Calculated properties

Q: What does LDA give for Pd₂PtAl (P4/mmm) (remark: without LO-TO splitting)?
A: The maximum zone-center phonon frequency (no LO-TO splitting) is 345 cm-1.

Q: What does PBEsol give for Zr₂NiSn (P2₁/m) (remark: without LO-TO splitting)?
A: The maximum zone-center phonon frequency (no LO-TO splitting) is 221 cm-1.

Q: What does PET-OMAD-S (machine-learned potential) give for Ba₂SrS₃ (P3̄m1) (remark: without LO-TO splitting)?
A: The maximum zone-center phonon frequency (no LO-TO splitting) is 243 cm-1.

Task: estimate the HSE06 result for HfSi₃CGe₃ (Pmm2) (remark: without LO-TO splitting).
Answer: maximum zone-center phonon frequency (no LO-TO splitting) 681 cm-1

Task: estimate the PBEsol result for HfSH2 (R3m) (remark: without LO-TO splitting).
Answer: maximum zone-center phonon frequency (no LO-TO splitting) 1463 cm-1

Task: estimate the PBEsol result for Fr₂KScBr₂Cl₄ (I4/mmm) (remark: without LO-TO splitting).
Answer: maximum zone-center phonon frequency (no LO-TO splitting) 303 cm-1

Task: estimate the PBEsol result for Ta₂Mo₂CN (P3̄m1) (remark: without LO-TO splitting).
Answer: maximum zone-center phonon frequency (no LO-TO splitting) 686 cm-1

Q: What does r2SCAN give for In₂Al₂P₃Sb (Amm2) (remark: without LO-TO splitting)?
A: The maximum zone-center phonon frequency (no LO-TO splitting) is 413 cm-1.

Q: What does PBEsol give for Ag₂Te₂S (C2/m) (remark: without LO-TO splitting)?
A: The maximum zone-center phonon frequency (no LO-TO splitting) is 284 cm-1.

Q: What does PBEsol give for Sc₂ZrN₃ (Immm) ([010] axis strained uniaxially by -1%) (remark: without LO-TO splitting)?
A: The maximum zone-center phonon frequency (no LO-TO splitting) is 552 cm-1.

Task: estimate the HSE06 result for Hf₂SnN (P6₃/mmc) (same cell size and shape as Hf₂GeN) (remark: without LO-TO splitting).
Answer: maximum zone-center phonon frequency (no LO-TO splitting) 592 cm-1

Q: What does MACE-MPA-0 (machine-learned potential) give for CuHg₂GaTe₄ (Cm) (remark: without LO-TO splitting)?
A: The maximum zone-center phonon frequency (no LO-TO splitting) is 174 cm-1.

Task: estimate the PET-MAD-S 1.6 (machine-learned potential) result for SrCaMg₄In₂Sn₂ (Amm2) (remark: without LO-TO splitting).
Answer: maximum zone-center phonon frequency (no LO-TO splitting) 256 cm-1

Q: What does MACE-MPA-0 (machine-learned potential) give for Zr4SnPN2 (P-6m2) (remark: without LO-TO splitting)?
A: The maximum zone-center phonon frequency (no LO-TO splitting) is 404 cm-1.

Task: estimate the PBEsol result for SnGe (P3m1) (-0.75% biaxial strain parallel to (112̄0)) (remark: without LO-TO splitting).
Answer: maximum zone-center phonon frequency (no LO-TO splitting) 250 cm-1

Task: estimate the PET-OMat-S (machine-learned potential) result for Hg₄SiGe₃Te₄ (P3m1) ((0001)-plane biaxial strain: -2.25%, cell clamped out of plane) (remark: without LO-TO splitting).
Answer: maximum zone-center phonon frequency (no LO-TO splitting) 223 cm-1

Task: estimate the HSE06 result for ditungsten nitride (P6₃/mmc) ((0001)-plane biaxial strain: +1.6%, cell clamped out of plane) (remark: without LO-TO splitting).
Answer: maximum zone-center phonon frequency (no LO-TO splitting) 571 cm-1

Q: What does PBEsol give for Cd₂Ge₂AsP₃ (C2) ([100] axis strained uniaxially by -1%) (remark: without LO-TO splitting)?
A: The maximum zone-center phonon frequency (no LO-TO splitting) is 374 cm-1.

Task: estimate the PBEsol result for K2NiF4-type potassium tetrafluorozincate (remark: without LO-TO splitting).
Answer: maximum zone-center phonon frequency (no LO-TO splitting) 423 cm-1

Task: estimate the r2SCAN result for AlB₃N₃P (R3m) (remark: without LO-TO splitting).
Answer: maximum zone-center phonon frequency (no LO-TO splitting) 1158 cm-1

Q: What does PBEsol give for BaHBrCl (Pm) (-0.5% biaxial strain parallel to (001)) (remark: without LO-TO splitting)?
A: The maximum zone-center phonon frequency (no LO-TO splitting) is 4113 cm-1.

Q: What does PBEsol give for Cd₆S₃Se₂Te (P31m) (remark: without LO-TO splitting)?
A: The maximum zone-center phonon frequency (no LO-TO splitting) is 264 cm-1.

Q: What does MACE-MPA-0 (machine-learned potential) give for HfSnO (P3m1) (remark: doubtful: it relaxed to a cell whose proportions differ from the given one's by over 8%; without LO-TO splitting)?
A: The maximum zone-center phonon frequency (no LO-TO splitting) is 311 cm-1.

Q: What does r²SCAN+D3(BJ) give for Sb₂S₂Se (R3̄m) (remark: without LO-TO splitting)?
A: The maximum zone-center phonon frequency (no LO-TO splitting) is 282 cm-1.

Task: estimate the r2SCAN result for Zn₆S₃Se₂Te (P31m) (remark: without LO-TO splitting).
Answer: maximum zone-center phonon frequency (no LO-TO splitting) 301 cm-1

Task: estimate the PBEsol+U result for zinc aluminum selenide (P4̄2m) ([110] axis strained uniaxially by -0.75%) (remark: without LO-TO splitting).
Answer: maximum zone-center phonon frequency (no LO-TO splitting) 406 cm-1

Task: estimate the r2SCAN result for BaScAgSe₃ (Cmcm) (remark: without LO-TO splitting).
Answer: maximum zone-center phonon frequency (no LO-TO splitting) 224 cm-1

Task: estimate the PBEsol result for TlInMo₂O₈ (P3̄m1) (remark: without LO-TO splitting).
Answer: maximum zone-center phonon frequency (no LO-TO splitting) 963 cm-1

Task: estimate the MACE-MPA-0 (machine-learned potential) result for aluminum monoxycarbide (R3̄m) ((112̄0)-plane biaxial strain: +3%, cell clamped out of plane) (remark: without LO-TO splitting).
Answer: maximum zone-center phonon frequency (no LO-TO splitting) 596 cm-1

Task: estimate the PBEsol result for Hg2Zn4TeSSe4 (C2) (remark: without LO-TO splitting).
Answer: maximum zone-center phonon frequency (no LO-TO splitting) 291 cm-1

Q: What does rev-vdW-DF2 give for Sc₂S₂Se (Immm) (remark: without LO-TO splitting)?
A: The maximum zone-center phonon frequency (no LO-TO splitting) is 330 cm-1.

Q: What does SevenNet-l3i5+D3(BJ) (machine-learned potential) give for MgCdZnO3 (R3m) (remark: without LO-TO splitting)?
A: The maximum zone-center phonon frequency (no LO-TO splitting) is 572 cm-1.